Computed values

At the PBE level, monoclinic SiGe (Cm, #8) (strained +3% in shear between [010] and [001]) shows an average nearest-neighbor distance of 2.402 Å, a minimum first-shell distance around Si of 2.364 Å and a longest Si bond length in the first coordination shell of 2.443 Å. According to r2SCAN, a sheet of GeSe<sub>2</sub> (under an in-plane biaxial strain of +3.2%) has an average nearest-neighbor distance of 2.598 Å, an out-of-plane distance between the outermost atoms of 2.924 Å, a minimum first-shell distance around Se of 2.598 Å and a longest Se bond length in the first coordination shell of 2.598 Å.